Within DFT-HSE06, chalcopyrite SnCdAs<sub>2</sub> (+1.6% isotropic strain within the (110) plane) is found to have a computed lowest direct band-gap energy E<sub>dir</sub> of 0.177 eV, a ΔE vs. the undeformed cell of 4.678 meV/atom and an average in-plane stress (tensile positive) of 1.751 GPa. As measured, unstrained SnCdAs2 (chalcopyrite, I-42d) has a band gap of 0.26 eV (298 K).

Within DFT-r2SCAN, B4N2PAs (space group R3m) is found to have a ΔE<sub>f</sub> of -0.16 eV per atom.

Within rev-vdW-DF2, CdI2-type HfSe<sub>2</sub> (1 GPa) is found to have a lowest zone-centre optic mode frequency (negative when imaginary) of 95.83 cm^-1, a direction-averaged lattice contribution to the thermal conductivity at room temperature of 8.215 W m-1 K-1, an in-plane (⊥ c) lattice thermal conductivity at room temperature of 10.85 W m-1 K-1, a lattice contribution to the c-axis thermal conductivity at room temperature of 2.950 W m-1 K-1 and a Tr(κ<sub>L</sub>)/3 at room temperature with zero isotopic mass variance of 8.320 W m-1 K-1.

Within DFT (LDA), B2 PdMn (space group Pm-3m, #221) (-2% isotropic strain within the (110) plane) (remark: not the ground state; doubtful) is found to have a Fermi-surface average of v<sub>F</sub> of 4.230 10⁵ m/s and a ΔE vs. the undeformed cell of 10.60 meV/atom.

Within DFT-HSE06, Mg<sub>5</sub>BaP<sub>4</sub> (space group P-3m1, #164) (+2.25% [1-100] uniaxial strain) is found to have a computed VBM–CBM gap of 1.48 eV.

Within DFT-r2SCAN, B3 AlP is found to have a total (electronic + ionic) dielectric constant of 9.5. Experiment gives AlP (F-43m) a static permittivity of 9.8 (zincblende).

Within HSE12, Ir<sub>9</sub>Cd<sub>2</sub>Mg (space group Imm2, #44) is found to have an atomic volume of 14.6 Å³/atom.

Within r²SCAN+rVV10, NiIr<sub>2</sub> (space group P-3m1, #164) is found to have a density of electronic states g(E) within roughly 0.2 eV on either side of the Fermi level of 1.083 states/eV per atom, a Fermi-surface average of v<sub>F</sub> of 4.480 10⁵ m/s, a spin polarisation near the Fermi level of -23.20 % and a largest atomic spin magnetic moment of 0.529 μB.

ordered Cs<sub>0.5</sub>Rb<sub>0.5</sub>VN<sub>2</sub> (space group F-43m, #216) (+1% [110] uniaxial strain) was studied in DFT-r2SCAN, where its atomic volume equals 17.8 Å³/atom.

Within DFT-r2SCAN, GaCu<sub>2</sub>CaSi (space group I4mm, #107) (using the CaRh<sub>2</sub>GaSi cell parameters) is found to have a resistivity ρ at 300 K of 15.0 micro-ohm cm.

Within TM, AlCuPt<sub>2</sub> (space group P4/mmm, #123) is found to have a density of electronic states g(E) within roughly 0.2 eV on either side of the Fermi level of 0.189 states/eV per atom and a Fermi-surface average of v<sub>F</sub> of 6.183 10⁵ m/s.

AlHg<sub>2</sub>AgSe<sub>3</sub>S (space group Cm, #8) was studied in DFT-r2SCAN, where its CBM effective mass equals 0.08 m_e.

Within DFT-PBEsol, Ca3PbF8 (space group Pm-3m) (+0.8% biaxial strain in the (001) plane) is found to have a computed VBM–CBM gap of 4.90 eV.

NiPS (space group P3m1, #156) was studied in BEEF-vdW, where its ΔE<sub>f</sub> equals -0.10 eV per atom.

Within DFT-r2SCAN, Cu<sub>5</sub>Au (space group P-62m, #189) is found to have a computed VBM–CBM gap of 0.00 eV.

SnNiAuIn (space group P3m1, #156) was studied in DFT-PBEsol, where its ρ × λ (directional average) equals 9.130 10⁻¹⁶ Ω m², its (ρλ)_ab equals 7.625 10⁻¹⁶ Ω m², its out-of-plane (c-axis) ρλ product equals 15.09 10⁻¹⁶ Ω m², its ν<sub>VRH</sub> equals 0.352, its polycrystalline P-wave velocity equals 3.852 km/s and its transverse wave speed c<sub>T</sub> in a polycrystalline solid equals 1.841 km/s.

Cs2RuClBr5 (space group I4mm) was studied in mBEEF, where its atomic volume equals 36.4 Å³/atom.

Within DFT-PBEsol, NbHfK<sub>2</sub>O<sub>6</sub> (space group Fm-3m, #225) is found to have an atomic volume of 13.4 Å³/atom.

Within DFT-r2SCAN, V<sub>3</sub>Ti<sub>3</sub>C<sub>4</sub>Si<sub>2</sub> (space group P3m1, #156) is found to have a D<sub>calc</sub> of 4.962 g cm⁻³, a nearest-neighbor distance averaged over all atoms of 2.159 Å, a cell parameter a of 2.998 Å, a cell parameter along the c axis of 17.23 Å and an average distance from the V site to its first coordination shell of 2.087 Å.

Within PBEsol+D3(BJ), PbCl4 (space group I-42m) (at 6 GPa) (remark: without LO-TO splitting) is found to have a maximum zone-center phonon frequency (no LO-TO splitting) of 364 cm^-1.

AlGaAu<sub>2</sub>Ca (space group I-4m2, #119) was studied in PET-OMAD-S (machine-learned potential), where its lowest zone-centre optic mode frequency (negative when imaginary) equals 62.42 cm^-1.

HfSr<sub>2</sub>S<sub>4</sub> (space group I4/mmm, #139) was studied in DFT (LDA) (remark: without LO-TO splitting), where its maximum zone-center phonon frequency (no LO-TO splitting) equals 419 cm^-1.

Ca<sub>3</sub>BBiO<sub>3</sub> (space group P6<sub>3</sub>/mmc, #194) was studied in DFT-PBEsol, where its computed VBM–CBM gap equals 1.92 eV.

Within DFT-PBEsol, LiTiRhPb (space group F-43m) is found to have a Hill-averaged shear modulus G<sub>H</sub> of 48.29 GPa, a Young's modulus E in the Hill approximation of 128.8 GPa, an elastic stiffness coefficient c<sub>11</sub> of 169.9 GPa, an elastic stiffness coefficient c<sub>12</sub> of 108.5 GPa and an elastic stiffness coefficient c<sub>44</sub> of 65.49 GPa.